tetragonal CaTiO3 [I4/mcm] was studied in r2SCANh, where its net moment equals 0.00 μB per atom.
Within r²SCAN, Na₂ZrO₃ [C2/m, monoclinic] is found to have a net moment of 0.00 μB per atom.
Within r²SCAN, KHfAsSe [R3m] is found to have a net moment of 0.00 μB per atom.
Ga₂O₃ [C2/c, monoclinic] was studied in HSE06, where its net moment equals 0.00 μB per atom.